At the r²SCAN+rVV10 level, a free-standing (111) film of 5 cation layers cut from monoclinic (P21/c) ZrO2 (with 4 × (O replaced by NH) on each face per 49 Å² cell) (remark: not checked against measurements; sensitive to the arrangement of H) shows a size of the vacuum-level shift from one face to the other of 0.00 eV and an ionization energy shift with respect to the bare film (referenced to the bulk band edge, average of both faces) of -1.60 eV.

At the r²SCAN+rVV10 level, a free-standing (001) film of 6 cation layers cut from anatase (I41/amd) TiO2 (2×2 cell, with 1 NH3 taken up on each face per 57 Å² cell) (remark: not checked against measurements; sensitive to the arrangement of H) shows a size of the vacuum-level shift from one face to the other of 0.00 eV and an ionization energy shift with respect to the bare film (referenced to the bulk band edge, average of both faces) of 0.88 eV.

According to r²SCAN on r²SCAN+rVV10 geometries, a freestanding corundum-type Al2O3 (α phase, R-3c) nanosheet with (10-10) faces and a thickness of 12 cation layers (3 adsorbed H2O per face per 62 Å² surface unit cell, indices based on a 4.8 × 4.8 × 13.0 Å unit cell) (remark: not checked against measurements; sensitive to the arrangement of H) has a size of the vacuum-level shift from one face to the other of 0.00 eV.

According to r²SCAN on r²SCAN+rVV10 geometries, a free-standing (-111) film of 5 cation layers cut from monoclinic (P21/c) HfO2 (with 5 H2O taken up on each face per 44 Å² cell) (remark: not checked against measurements; some molecules are loosely bound and turn easily; sensitive to the arrangement of H) has a size of the vacuum-level shift from one face to the other of 0.00 eV.

According to LDA on r²SCAN+rVV10 geometries, an unsupported (110) nanosheet comprising 6 cationic layers of t-Hf0.5Zr0.5O2 (P42/nmc) (indices based on a 3.6 × 3.6 × 5.2 Å unit cell, layered Hf/Zr ordering, 1 adsorbed HCl per face, 26 Å² surface cell) (remark: not checked against measurements; it may have no barrier to the lower form; sensitive to the arrangement of H; only metastable) has a size of the vacuum-level shift from one face to the other of 0.01 eV.

At the LDA on r²SCAN+rVV10 geometries level, a freestanding MgO thin film with (100) surfaces and 8 cation layers derived from the Fm-3m rocksalt structure (cell: 2×2, cell area: 35 Å², HF uptake: 4 per face per cell) (remark: not checked against measurements; it may have no barrier to the lower form; sensitive to the arrangement of H; only metastable) shows a size of the vacuum-level shift from one face to the other of 2.25 eV.

At the r²SCAN+rVV10 level, C2/m β-Ga2O3 as a free-standing (100) film of 6 cation layers (Miller indices referred to a 12.2 × 3.0 × 5.8 Å cell, 2×1 surface cell, 2 HF adsorbed per 35 Å² cell on each surface) (remark: not checked against measurements; sensitive to the arrangement of H) shows a size of the vacuum-level shift from one face to the other of 0.01 eV and an ionization energy shift with respect to the bare film (referenced to the bulk band edge, average of both faces) of 0.30 eV.